Computed values

compound & space group & case & functional & remark & result \\
\hline
Ti$_{2}$SeS & Imm2 & - & DFT-r2SCAN & doubtful: the average over energy may be far from the value at the Fermi level itself, and can even change the other way & DOS within ~0.4 eV of E$_{F}$ 0.298 states/eV per atom \\
Al$_{5}$P$_{4}$As & I$\bar{4}$ & (100) facet, 4.4 Å slab & DFT-HSE06 & - & calculated bandgap 1.43 eV \\
Fe3Ni3Se8 & P-1 & - & DFT (LDA) & - & DOS within ~0.4 eV of E$_{F}$ 0.840 states/eV per atom; spin polarization near the Fermi level -12.49 %; largest atomic spin magnetic moment 0.695 Bohr magnetons \\
BaTe & - & (110)-oriented film, thickness ≈ 10 Å, Sr substituted for the outermost Ba & WC & - & electron affinity (EA) 1.97 eV \\